Simulation summary

Crystal; Space group; System; Method; Remark; Result
BeCd₃SeTe₃; No. 8; same cell size and shape as BeZn₃SeTe₃; DFT (r2SCAN); -; "mean high-frequency relative permittivity 7.426; mean long-wavelength refractive index 2.725"
ZrSn₇O₁₆; No. 1; -; DFT-PBEsol; doubtful: the cell isn't fully relaxed; "mean high-frequency relative permittivity 5.540; mean long-wavelength refractive index 2.354"
BaZnO₂ (barium zinc oxide); No. 152; ε = -3.6% along [0001], all other strain components zero; EV93; -; "mean high-frequency relative permittivity 3.985; mean long-wavelength refractive index 1.996; birefringence Δn (ne − no) 0.001"
Na3AgCl3Br; Pm-3m; -; DFT (r2SCAN); -; "mean high-frequency relative permittivity 2.992; mean long-wavelength refractive index 1.730; birefringence Δn (ne − no) 0.000"